Computed values

Task: estimate the DFT (PBEsol) result for tetragonal YNbO4 (I41/a) (+2% biaxial strain in the (001) plane) (remark: doubtful: two programs disagree under PBEsol).
Answer: energy difference ΔE with respect to the unstrained lattice 9.164 meV/atom

Q: What does DFT (PBEsol) give for Mg2Cd3ZnS6 (P2/m) (-3% uniaxial strain along [001])?
A: The energy difference ΔE with respect to the unstrained lattice is 5.560 meV/atom and the σ (uniaxial, tension positive) is -3.075 GPa.

Q: What does r2SCAN meta-GGA give for RhV7 (#139) (-1% biaxial strain in the (001) plane) (remark: doubtful)?
A: The energy difference ΔE with respect to the unstrained lattice is 2.740 meV/atom.

Task: estimate the PET-OMat-S (machine-learned potential) result for LaNiO3 (#74) (-1.5% biaxial strain in the (001) plane).
Answer: energy difference ΔE with respect to the unstrained lattice 4.112 meV/atom and avg. in-plane stress (+ = tension) -3.868 GPa

Q: What does rVV10 give for C4N5Se3 (P-1) (-2% biaxial strain in the (001) plane)?
A: The energy difference ΔE with respect to the unstrained lattice is 2.320 meV/atom and the avg. in-plane stress (+ = tension) is -1.418 GPa.

Task: estimate the CHGNet 0.3.0 (machine-learned potential) result for As5B6Sb (#8) (+1% biaxial strain in the (001) plane).
Answer: energy difference ΔE with respect to the unstrained lattice 1.201 meV/atom and avg. in-plane stress (+ = tension) 1.325 GPa

Task: estimate the r2SCAN meta-GGA result for GaInMgO4 (#160) (+1.6% biaxial strain in the (0001) plane).
Answer: energy difference ΔE with respect to the unstrained lattice 5.105 meV/atom and avg. in-plane stress (+ = tension) 4.455 GPa

Task: estimate the rigid-ion Morse (force field) result for titanite-type CaGe2O5 (#15) (+2.4% biaxial strain in the (100) plane).
Answer: energy difference ΔE with respect to the unstrained lattice 12.79 meV/atom and avg. in-plane stress (+ = tension) 6.887 GPa

Task: estimate the r2SCAN meta-GGA result for Cs4CuRbSb2 (#166) (-1% uniaxial strain along [1-100]).
Answer: energy difference ΔE with respect to the unstrained lattice 0.106 meV/atom and σ (uniaxial, tension positive) -0.075 GPa

Q: What does r2SCAN meta-GGA give for 87R-SiC (R3m) (-0.75% uniaxial strain along [1-100])?
A: The energy difference ΔE with respect to the unstrained lattice is 0.910 meV/atom and the σ (uniaxial, tension positive) is -3.768 GPa.

Q: What does DFT-LDA give for CHf2N4 (#164) (+3% biaxial strain in the (0001) plane)?
A: The energy difference ΔE with respect to the unstrained lattice is 19.80 meV/atom and the avg. in-plane stress (+ = tension) is 9.027 GPa.

Q: What does SevenNet-0 (machine-learned potential) give for F6HgPt (#148) (-0.8% uniaxial strain along [0001])?
A: The energy difference ΔE with respect to the unstrained lattice is 0.073 meV/atom and the σ (uniaxial, tension positive) is -0.195 GPa.

Q: What does DFT (PBEsol) give for ordered MgSn0.5Si0.5N2 (#82) (+2% uniaxial strain along [001])?
A: The energy difference ΔE with respect to the unstrained lattice is 1.276 meV/atom and the σ (uniaxial, tension positive) is 1.791 GPa.

Q: What does r2SCAN meta-GGA give for paraelectric LiO3Ta (+4.5% shear strain between [0001] and [1-100])?
A: The energy difference ΔE with respect to the unstrained lattice is 8.195 meV/atom and the shear stress component is 5.473 GPa.

Task: estimate the r2SCAN meta-GGA result for Ge12PbSn3 (#156) (-0.5% uniaxial strain along [11-20]).
Answer: energy difference ΔE with respect to the unstrained lattice 0.175 meV/atom and σ (uniaxial, tension positive) -0.400 GPa

Task: estimate the SevenNet-l3i5 (machine-learned potential) result for Cu2DySi2 (#139) (+2% uniaxial strain along [001]).
Answer: energy difference ΔE with respect to the unstrained lattice 2.145 meV/atom and σ (uniaxial, tension positive) 2.208 GPa

Task: estimate the DFT (PBEsol) result for BiCuO2 (#11) (-2.25% biaxial strain in the (001) plane, other dimensions held).
Answer: energy difference ΔE with respect to the unstrained lattice 8.114 meV/atom and avg. in-plane stress (+ = tension) -3.401 GPa

Task: estimate the PET-OMat-S (machine-learned potential) result for SrMg2Ag4 (I4/mmm) (+3% uniaxial strain along [110], other dimensions held).
Answer: energy difference ΔE with respect to the unstrained lattice 5.144 meV/atom and σ (uniaxial, tension positive) 2.422 GPa

Task: estimate the r2SCAN+D3(BJ)-ATM result for alpha-Mg2O7V2 (#14) (-2% uniaxial strain along [010]).
Answer: energy difference ΔE with respect to the unstrained lattice 2.118 meV/atom and σ (uniaxial, tension positive) -2.905 GPa

Q: What does MEAM (force field) give for Pt2Mo-type Ni2V (#71) (+3.6% biaxial strain in the (001) plane) (remark: doubtful: it relaxed to a cell whose proportions differ from the given one's by over 8%)?
A: The energy difference ΔE with respect to the unstrained lattice is 34.08 meV/atom and the avg. in-plane stress (+ = tension) is 11.74 GPa.

Task: estimate the r2SCAN+D3(BJ) result for AuCl3 (#14) (+3% biaxial strain in the (001) plane).
Answer: energy difference ΔE with respect to the unstrained lattice 1.578 meV/atom and avg. in-plane stress (+ = tension) 0.393 GPa

Task: estimate the SevenNet-0+D3(BJ) (machine-learned potential) result for Mg2Hg3Zn2Te7 (R3m) (-0.75% biaxial strain in the (10-10) plane).
Answer: energy difference ΔE with respect to the unstrained lattice 0.565 meV/atom and avg. in-plane stress (+ = tension) -0.360 GPa

Task: estimate the PET-OMat-S (machine-learned potential) result for Al3Cu7Ru2 (#119) (+3% biaxial strain in the (001) plane, other dimensions held).
Answer: energy difference ΔE with respect to the unstrained lattice 19.88 meV/atom and avg. in-plane stress (+ = tension) 7.836 GPa

Q: What does DFT-LDA give for ordered PbSe0.5S0.5 (#123) (+3% shear strain between [001] and [110])?
A: The energy difference ΔE with respect to the unstrained lattice is 1.527 meV/atom and the shear stress component is 0.631 GPa.

Task: estimate the MACE-MPA-0 (machine-learned potential) result for ordered Ti2Sn0.5Si0.5C (#187) (-0.5% uniaxial strain along [11-20]).
Answer: energy difference ΔE with respect to the unstrained lattice 0.260 meV/atom and σ (uniaxial, tension positive) -1.204 GPa

Q: What does PET-OMat-S (machine-learned potential) give for Bi2Ca4O (#139) (+3.6% shear strain between [001] and [100])?
A: The energy difference ΔE with respect to the unstrained lattice is 2.756 meV/atom and the shear stress component is 0.913 GPa.

Q: What does r2SCAN meta-GGA give for AuBr6Cu (#148) (-2% biaxial strain in the (0001) plane)?
A: The energy difference ΔE with respect to the unstrained lattice is 1.879 meV/atom and the avg. in-plane stress (+ = tension) is -0.535 GPa.

Task: estimate the SevenNet-0 (machine-learned potential) result for OSc4Zr (#15) (+1.5% uniaxial strain along [100]).
Answer: energy difference ΔE with respect to the unstrained lattice 0.584 meV/atom and σ (uniaxial, tension positive) 0.777 GPa

Q: What does CAM-B3LYP give for SC16 GaAs (Pa-3) (-1.5% uniaxial strain along [111])?
A: The energy difference ΔE with respect to the unstrained lattice is 2.336 meV/atom and the σ (uniaxial, tension positive) is -2.298 GPa.

Task: estimate the PET-OMat-S (machine-learned potential) result for FeIr4 (C2/m) (-3% biaxial strain in the (001) plane).
Answer: energy difference ΔE with respect to the unstrained lattice 54.70 meV/atom and avg. in-plane stress (+ = tension) -22.30 GPa

Q: What does PET-MAD-S 1.6 (machine-learned potential) give for Ge4Pb5Si7 (#6) (+3.6% shear strain between [010] and [001])?
A: The energy difference ΔE with respect to the unstrained lattice is 1.284 meV/atom and the shear stress component is 0.425 GPa.

Q: What does MACE-MPA-0 (machine-learned potential) give for Ge4NiZr (#123) (+2% biaxial strain in the (001) plane) (remark: doubtful: it relaxed to a cell whose proportions differ from the given one's by over 8%)?
A: The energy difference ΔE with respect to the unstrained lattice is 3.654 meV/atom and the avg. in-plane stress (+ = tension) is 1.633 GPa.